Computed values

amorphous InGaZnO4 (cooled at 270 K/ps), In atom (bonded to 6 O; to 5 O without the defect; 3.02 Å from the defect) at interstitial H (charge -1; as a hydroxyl; nearest metals Zn at 2.5 Å, In at 2.7 Å, Ga at 2.9 Å, In at 3.0 Å and In at 3.0 Å); r2SCAN (remark: not checked against measurements; a learned potential made the glass; it may ionize in a larger cell; metals trap two of the electrons, and in HSE06 such forms are almost never as stable as charge +1; without the cell's charged background, about 0.2 eV higher per unit of positive charge; with the core hole its sign may differ); initial-state In 1s binding-energy shift (relative to its element's mean in the defect-free film) -0.16 eV; initial-state In 1s binding-energy shift (relative to the same atom without the defect) -0.22 eV